DFT results

HfSSe (#186) (uniaxially strained by +1.5% along [1-100]) was studied in HSE06, where its theoretical smallest valence-to-conduction band gap at the same k-point equals 2.321 eV.
Sb4SSe5 (#12) was studied in r²SCAN, where its density equals 5.205 g/cc, its average nearest-neighbor distance equals 2.649 Å, its lattice parameter a equals 18.44 Å, its cell length b equals 4.050 Å, its cell parameter along the c axis equals 7.949 Å and its β (conventional cell) equals 100.8 °.
Within MACE-MPA-0 (machine-learned potential), Fe3CoNi4 (#12) is found to have a polycrystalline shear modulus in the Voigt-Reuss-Hill approximation of 93.12 GPa, a VRH Young's modulus of 240.4 GPa, a VRH Poisson's ratio of 0.291, a vL (polycrystal) of 6.114 km s⁻¹, a shear sound speed (polycrystalline) of 3.320 km s⁻¹ and a ΘD (elastic) of 491.0 K.
Within r²SCAN, Cu3SbSe4 (I-42m) (-0.75% biaxial strain in the (110) plane) is found to have an ε⊥ (normal to the (110) plane) of 0.708 %.
hexagonal SrNiO3 was studied in vdW-DF, where its atomic volume equals 12.8 Å³/atom.
Ca2AuP (#160) was studied in WC (remark: doubtful: it includes the strain energy of another functional's geometry), where its heat of formation equals -0.86 eV per atom.
Within HSE06, SrTaAsO6 (P312) is found to have a theoretical smallest valence-to-conduction band gap at the same k-point of 4.458 eV and a reciprocal of the direction-averaged inverse hole effective mass of 6.517 m0.
ZrMo2O8 (#164) (uniaxially strained by +2% along [1-100], zero transverse strain) was studied in vdW-DF-C09 (remark: doubtful), where its reciprocal of the direction-averaged inverse hole effective mass equals 4.401 m0.
Ag2Al2STe3 (#7) (P1-ordered, unlike-pair fraction 42%) was studied in LDA, where its conduction-band effective mass equals 0.14 m0.
Pd6AuAl2 (#69) was studied in r2SCAN+rVV10, where its heat of formation equals -0.56 eV per atom.
Within PBEsol, Sc3SnP2 (P63/mmc) is found to have a heat of formation of -1.30 eV per atom.
GaAlAs2 (#156) was studied in r²SCAN, where its theoretical band gap Eg equals 1.30 eV.
Within rev-vdW-DF2, SnSiTe3 (#162) ((0001) plane strained biaxially by -1.5%) is found to have an electronic density of states near the Fermi level (within about 0.2 eV) of 0.389 states/eV per atom, a ΔE vs. the undeformed cell of 3.012 meV atom⁻¹ and a mean biaxial stress (tension positive) of -1.025 GPa.
Within HSE06, UFe4C4 (#87) is found to have a net magnetic moment μ of 1.33 μB/atom.
1T-TaTe2 (#164) was studied in rev-vdW-DF2, where its electronic density of states near the Fermi level (within about 0.2 eV) equals 0.608 states/eV per atom, its mean Fermi speed equals 5.114 10⁵ m/s and its relative energy E_rel (reference: P63/mmc structure) equals 10.13 meV atom⁻¹.
Within PBEsol, HfCuSn (P63/mmc) is found to have an atomic volume of 17.7 Å³/atom.